Simulation summary

the reaction Ru(Me-amd)2(CO)2* → Ru(Me-amd)2(CO)* + CO* on Al-terminated RuAl(100) precovered with 2.5 CH3 per nm², 1.61 nm² cell, Me-amd: N,N'-dimethylacetamidinate by harmonic transition-state theory on optB88-vdW//rev-vdW-DF2 (remark: the same calculation in rev-vdW-DF2 missed its lab check on clean surfaces' barriers; the barrier may be far too high, as the path may not begin at the reactant's lowest pose; the saddle has no imaginary mode on a rigid slab; DFT didn't follow the whole path; may be too fast, as any rise to the separated fragments isn't counted) => log10 of the rate constant of the forward reaction in s⁻¹ at 200 °C -0.5, log10 of the rate constant of the forward reaction in s⁻¹ at 300 °C 1.8, log10 of the rate constant of the forward reaction in s⁻¹ at 400 °C 3.4
N diffusion into the Ru(10-10) surface, 4.3 at./nm² of adsorbed N (3 per simulation cell), weakest-bound atom migrating from the shallower (≤ 2.15 Å) to the deeper (2.15–4.3 Å) subsurface region, most stable site in each, others as surface spectators by BEEF-vdW + harmonic transition-state theory on rescaled rev-vdW-DF2 geometries and vibrations (remark: not checked against measurements) => log10 of the rate coefficient in 1/s at 200 °C -9.8, log10 of the rate coefficient in 1/s at 300 °C -5.8, log10 of the rate coefficient in 1/s at 400 °C -3.1
bare (110) surface of NiAl, ordered monolayer of the alkyne C8H6 (R-C≡CH → RCC* + ½ H2, R = phenyl), coverage 3.46 molecules nm⁻², 2 per surface cell by r2SCAN+rVV10 on rev-vdW-DF2 geometries (remark: not checked against measurements) => average reaction energy per adsorbate (uncoated surface and gas as reference, negative = favourable) -1.72 eV, work function of the surface without the monolayer 4.88 eV
gaseous VF3, name: vanadium trifluoride by binary-encounter-Bethe (BEB) theory on G0W0 levels//ωB97X-D3(BJ) (remark: not checked against measurements) => total electron ionization cross section at 12 eV 0.0508 Å², total electron ionization cross section at 15 eV 0.183 Å², total electron ionization cross section at 20 eV 1.30 Å², total electron ionization cross section at 30 eV 3.35 Å², total electron ionization cross section at 50 eV 5.49 Å², total electron ionization cross section at 70 eV 6.46 Å²
single Al adatom on 1L-MoTe2 by HSE06//r2SCAN+rVV10 (remark: the same calculation in r2SCAN+rVV10 missed its lab check on barriers) => surface migration energy by the hopping mechanism, easiest direction 0.274 eV
clean (110) surface of GaSb, etch step *Ga + *SbH2 + HF(g) → *Ga-F + SbH3(g) (HF turning SbH2 into SbH3; once the site has reacted with 2 HF), 1.58 nm² slab cell by r2SCAN+rVV10 (remark: not checked against measurements; a better way to the gas may need less; a higher saddle may lie on the way; the reference surface relaxed to a lower form) => overall barrier height with desorption, max(Ej − Ei) for state j after state i 1.61 eV
diffusion of the interstitial B along the coincidence interface of tetragonal MoSi2(110) with Si-terminated 3C-SiC(111), commensurate 4:9 interface supercell, rotated 0.1°, SiC strained -2%/-2.3% by DFT-PBEsol (remark: the same calculation in r2SCAN missed its lab check; an idealized interface) => E_seg relative to the same defect in bulk MoSi2 (negative = bound) -1.39 eV
amorphous SiO2 with 4.1 OH per nm², band of the bend of OH bonded to Si (the higher in wavenumber of 2 such; 2 modes per cell) at the reacting site before the step O-H* + O-MoCl4* → (O)2MoCl3* + HCl (earlier: MoCl5 binds at O-H and loses Cl as HCl), 1.5 nm² cell by r2SCAN+rVV10 (remark: such values missed their lab check in r2SCAN+rVV10; one small patch, and a learned potential made the glass) => intensity-weighted harmonic frequency ΣI_iω_i/ΣI_i 879 cm^-1
the aqueous cleavage of the B-O bond of B(OH)2-OSi(OH)3 (a cluster model of borosilicate glass) by OH⁻, 2 further explicit waters, etchant at 1 mol/L, associative path by r2SCAN-D4/SMD//B3LYP-D4 (remark: this method missed its lab check; the change with temperature is unreliable) => log10 of the Eyring rate constant per bond (s⁻¹) at 80 °C and 1 M etchant 5.4
Ge(111), H-capped at every top Ge atom, with F in place of 0.8 H per nm², removal of one surface atom as GeF(g), 1.25 nm² slab cell by HSE06//r2SCAN+rVV10 (remark: not checked against measurements; an upper bound) => energy required for removal at the least strongly held site found, any ligands being taken from the surface 4.77 eV
amorphous InZnO_x (In/Zn = 5/1), O atom (bonded to 3 In and 1 Zn; 2.96 Å from the defect) at an O vacancy holding one H (charge -1; as H on metal; the missing O was bonded to 3 In; nearest metals In at 1.7 Å, In at 1.9 Å, In at 2.3 Å, Zn at 3.0 Å and In at 3.8 Å) by LAK on r2SCAN geometries (remark: such values missed their lab check; a learned potential made the glass; it may ionize in a larger cell; metals trap two of the electrons, and in HSE06 such forms are almost never as stable as charge +1) => ¹⁷O quadrupole coupling C_Q (eQV_zz/h) 1.62 MHz
θ-Al2O3, Hf–vacancy defect pair (Hf_Al–Vac_Al), charge +1, spin 3/2, on the Al site with 4 O at a mean 1.77 Å and the Al site with 4 O at a mean 1.77 Å, about Cs symmetry, nucleus: Al with 6 O at 1.81 to 2.01 Å, 3.51 Å from the atom with the most spin by PBEsol on HSE06 geometries (remark: the ground state is unsure) => e²qQ/h of ²⁷Al -7.11 MHz, net unpaired spin inside the atomic Voronoi polyhedron -0.003 electrons
fluorite CaF2, La replacing Ca (La_Ca), total magnetization (μB): 1 for q = 0, 0 for q = -1, metastable minimum for q = -1 by HISS (remark: a lower electronic state was found; such values missed their lab check) => E_abs for electron photoemission to the conduction band from q = -1 (vertical) 1.52 eV, vertical emission energy for radiative hole capture at charge state -1 9.08 eV
amorphous GaZnO_x (Ga/Zn = 2/1), Ga atom (bonded to 5 O; 3.61 Å from the defect) at an O vacancy (charge 0; the missing O was bonded to 2 Ga and 2 Zn; nearest metals Zn at 1.6 Å, Zn at 1.6 Å, Ga at 1.9 Å, Ga at 2.5 Å and Ga at 3.5 Å) by LAK on r2SCAN geometries (remark: such values missed their lab check; a learned potential made the glass) => quadrupole interaction constant C_Q of the ⁷¹Ga nucleus 8.0 MHz
cristobalite-like GeSe2 in I-42d, interstitial P by G0W0@r2SCAN + r2SCAN+rVV10 relaxation energies (remark: a lower state may be missing; the guest may have taken a host atom's site; a charge may not be stable; an unsure finite-size correction; not converged with the cell's size; not checked against measurements) => (3+/+) defect level above the top of the valence band 0.10 eV
the aqueous oxidation of the Si-H bond of Si(SiH3)(OH)2-H (a cluster model of silicon) by H2SO5, 3 further explicit waters, etchant at 1 mol/L, its parts already together, multistep oxidation by ωB97M-V/SMD//B3LYP-D4 (remark: this method missed its lab check) => free energy of the pre-reaction complex with respect to the isolated reactants at 25 °C 18.3 kJ mol⁻¹, relative Gibbs energy of TS1 (Si-O bond forming and H transfer, 25 °C, separated reactants taken as zero) 60.5 kJ mol⁻¹, free energy of the adduct intermediate relative to the isolated reactants at 25 °C 40.1 kJ mol⁻¹, free-energy barrier height of TS2 vs. free reactants (H–O made, Si–H and O–O broken, 2 H transferred), 25 °C 96.8 kJ mol⁻¹, Gibbs free energy of the product complex relative to the separated reactants at 25 °C -446.1 kJ mol⁻¹